Simulation summary

monolayer MoSe2 on a polar monolayer of α-In2Se3-type In2S3, 2×2 on √3×√3 cells, rotated by 30°, the polar layer strained to fit, as the polar layer's dipole switches from away from MoSe2 to toward it; optB86b-vdW (remark: not checked against measurements; rough, as the gap is nearly or fully closed; sensitive to the choice of valence shells); change in energy 1.03 meV/Å²
monolayer HfSe2 on a polar monolayer of CuInP2Se6, √3×√3 on 1×1 cells, rotated by 30°, the polar layer strained to fit, as the polar layer's dipole switches from away from HfSe2 to toward it; rev-vdW-DF2 (remark: not checked against measurements; sensitive to the choice of valence shells); change in energy -0.50 meV/Å²
GaSe/In2Te3 heterobilayer with polar α-In2Se3-type In2Te3, 2×2/(√3×√3)R30°, strained polar layer, change when its dipole is switched from away from GaSe to toward it; HSE06-D3(BJ) on r²SCAN+rVV10 geometries (remark: not checked against measurements); change in energy 0.78 meV/Å²; change in the electrostatic potential step (vacuum above minus below) 1.995 V